Calculated properties

B1 scandium monosulfide by PBEsol => bulk modulus K 111 GPa
Rb2InGe4As7 in Cm by r²SCAN+rVV10 => ρ 4.73 g/cm3, signed distance to the hull of all other phases (positive above) 38 meV/atom, cohesive energy per atom 3.26 eV atom⁻¹, DOS(E_F) 0.08 per eV per atom
Hf6C5O in C2/m by r2SCAN => ρ 12.81 g/cm3, signed distance to the hull of all other phases (positive above) -4 meV/atom, cohesive energy per atom 8.01 eV atom⁻¹, DOS(E_F) 0.18 per eV per atom
V2MnSi6 in C222, (1 3 0)-oriented surface by r2SCAN => surface formation energy 1.9 J/m2
HgCr2S4 in Fd-3m by r2SCAN => shear modulus G 34 GPa, elastic modulus (E) 91 GPa
V3PN in Cmcm by r2SCAN => magnetic moment 0.0 μB/atom
Th3SiBi2 in Fddd by r2SCAN => ρ 9.90 g/cm3, signed distance to the hull of all other phases (positive above) -1 meV/atom, cohesive energy per atom 5.31 eV atom⁻¹, DOS(E_F) 0.59 per eV per atom
Cs4KHg3F12 in Im-3m, (1 0 0)-oriented surface by r2SCAN => surface formation energy 0.3 J/m2
thallium indium disulfide-III in P63/mmc by r2SCAN => reaction energy for loss of solid sulfur 1.37 eV per S atom, first-step mass loss due to S release 2.4 %
ScCoSn in Pnma by r2SCAN => V/N 19 Å³/atom
NaYO2 in C2/c by r2SCAN => ρ 4.40 g/cm3, signed distance to the hull of all other phases (positive above) -126 meV/atom, cohesive energy per atom 5.77 eV atom⁻¹
Ca2RhCu3 in Cm by r2SCAN => shear modulus G 30 GPa, elastic modulus (E) 78 GPa